{"formula": "cubic MgO", "sg": "Fm-3m, no. 225", "case": "Pd_Mg, charge +2, atom: Mg with 6 O at 2.06 to 2.14 Å, 3.0 Å from the defect", "xc": "DFT (r2SCAN)", "Bader charge of Mg (ground state) [e]": 1.67, "change in the Bader charge of Mg (from the perfect crystal) [e]": 0.00}